Computed values

[DFT (r2SCAN)] BaPtZn3 [I4mm], point defect In_Zn (5-fold site), 1 of 15 replaced: lattice constant a = 4.507 Å, lattice constant c = 10.70 Å, mean distance from the doped site to its 5 nearest neighbours = 2.803 Å, change in volume per atom = 1.895 %
[DFT (r2SCAN)] Ba4Sr2N3H3 [C2/m]: volume = 21.8 Å³/atom
[SevenNet-l3i5 (machine-learned potential)] BaNiGa3(100) [I4mm], 11.0 Å slab: surface energy = 0.51 J/m2
[r2SCAN-L] ordered GaSe0.75S0.25 [C2/m], 2D form, layer count 2: hole mass (harmonic mean over directions) = 3.100 m_e